Calculated properties

[TASK] regular Si-Si bond plus Cl near the nitrided-SiO2-on-Si(001) interface, located in Si, interface 1 at a distance of 1.2 Å (remark: one site in one model; one charge is only metastable; the defect moves or rebonds away from this site; the same calculation in HSE06 missed its lab check): transition level above valence band of Si (0/-1) = -0.07 eV